DFT results

Q: What does HSE06+D3(BJ) give for C28H24N2O4S4 (P-1, No. 2) (at 3 GPa)?
A: The theoretical band gap is 1.36 eV.

Q: What does rVV10 give for C14H24N2NiO15P4 (C2/c, No. 15) (at 2 GPa) (remark: doubtful)?
A: The d_max from O to its first coordination shell is 1.787 Å.

Task: estimate the PBEsol result for SnS2 (Fd-3m, No. 227).
Answer: B0 41 GPa
Experiment gives SnS2 (berndtite, P-3m1) a bulk modulus of 29 GPa (single crystal, linear P-V fit to 5 GPa, static compression).

Q: What does HISS give for CoPt7 (Fm-3m, No. 225) (-2% biaxial strain in the (001) plane) (remark: doubtful)?
A: The strain energy is 12.65 meV per atom and the mean biaxial stress (tension positive) is -6.779 GPa.